Co4Ga3Al(110) (space group P4/mmm, #123) (6.0 Å thick layer) was studied in r2SCAN, where its work function equals 4.90 eV.

Within GAM, GaAl4P2As3 (space group I-4m2) is found to have a mean electronic relative permittivity of 8.785 and a long-wavelength refractive index (mean over directions) of 2.964.